Simulation summary

Task: estimate the hybrid DFT (HSE06) result for an O vacancy near the interface of monoclinic ZrO2(001) on amorphous SiO2 (0.6 Å into the amorphous SiO2 from interface 2, at a site bonded to 1 Si + 1 Zr) (remark: one site in one model; a metastable level; not converged with the cell's size; this method missed its lab check).
Answer: height of the +2/+1 charge-state transition level above the valence band maximum of monoclinic ZrO2 4.21 eV, depth of the (+2/+1) transition level below the m-ZrO2 conduction-band edge 1.00 eV, (+2/+1) charge transition level above the VBM of amorphous SiO2 4.83 eV and separation between the amorphous SiO2 conduction-band edge and the +2/+1 trap level, E_C − E_t 2.64 eV